SnSiN2 (space group Ima2)
functional: r²SCAN
formation energy per atom: -0.5 eV atom⁻¹

Sr2CdPAs (space group Cmc21)
functional: HISS+SOC
effective mass of electrons: 0.17 m₀

HfTaVC2 (space group R3m), neutral Hf vacancy, 35-atom cell
functional: HSE06
D(E) averaged from about 0.4 eV below to about 0.4 eV above E_F: 0.361 states/eV per atom

Mg2CdZnS4 (space group I-42m), Sb substituting for Cd, 1 in 5
functional: HSE06
lattice parameter a: 5.771 Å
cell parameter along the c axis: 10.99 Å
doped-site bond distance d_avg, averaged over the 4 nearest neighbours: 2.726 Å
relative change in mean atomic volume: 1.158 %

RuAl5 (space group I4/mcm), neutral Al_{i}, 24-atom cell, Ru-rich
functional: PET-MAD-S 1.6 (machine-learned potential)
formation energy: 1.3 eV

WTi3O8 (space group Pmm2), neutral V_{O} (site 4 of 6), 24-atom cell
functional: r²SCAN
mean outward displacement of first-shell atoms from the defect site: -0.134 Å
maximum host-atom displacement: 0.313 Å

HfNb2N3 (space group P-6m2), H_{N} (site 1 of 3), 1 in 24
functional: r2SCAN+D3(BJ)-ATM
ΔE_sub: 3.3 eV

Sn2Si5 (space group P1), B_{Si} (site 10 of 10), 1 in 20
functional: r2SCAN+SOC
remark: doubtful: it includes the strain energy of another functional's geometry
ΔE_sub: 0.6 eV